Computed values

* PtSrBr4 (I-4m2): r2SCAN+rVV10 ab-plane effective electron mass 0.46 m0, electron effective mass along c 5.4 m0
* MoBiS (C2/m): r2SCAN+rVV10 electric field gradient (EFG) Vzz at bismuth nuclei -68.3 ×10²¹ V/m², (Vxx − Vyy)/Vzz at the Bi site 0.55, Bi quadrupolar coupling magnitude 697 MHz, highest ν_NQR(Bi) 113 MHz, electric field gradient (EFG) Vzz at molybdenum nuclei -3.89 ×10²¹ V/m², (Vxx − Vyy)/Vzz at the Mo site 0.22
* CoCuF7 (Imma): r2SCAN+U average Bader volume of Cu 6.9 Å³, average Bader volume of Co 6.5 Å³, average Bader volume of F 13.7 Å³
* RuNb (P4/mmm): DFT (r2SCAN) logarithmic derivative of the magnetic moment with respect to volume 5.27, incompressibility K 239 GPa
* CsInSnCl6 (P312): r2SCAN+rVV10 In quadrupolar coupling magnitude 7.09 MHz, highest ν_NQR(In) 1.18 MHz, electric field gradient (EFG) Vzz at tin nuclei 2.26 ×10²¹ V/m², (Vxx − Vyy)/Vzz at the Sn site 0.00, electric field gradient (EFG) Vzz at chlorine nuclei 9.62 ×10²¹ V/m², (Vxx − Vyy)/Vzz at the Cl site 0.80
* Cu2NiSe4 (P-1): DFT (r2SCAN) N(EF) 0.49 per eV per atom
* Au4Zn3In (Pmma): DFT (r2SCAN) unscreened free-carrier plasma energy ħω_p 8.03 eV, unscreened plasma energy (minimum over polarisation directions) 7.76 eV, lowest plasmon excitation energy 11.05 eV, localized surface plasmon resonance quality factor −ε1/ε2 at 633 nm 0.92, solar energy absorption of an opaque layer 20 %, daylight transmittance of a 10 nm film 17 %
* CuMnNp2O8 (Cmmm): DFT (r2SCAN) magnetic moment on the copper atom -0.62 Bohr magnetons, magnetic moment on the manganese atom 3.18 Bohr magnetons, magnetic moment on the neptunium atom 1.38 Bohr magnetons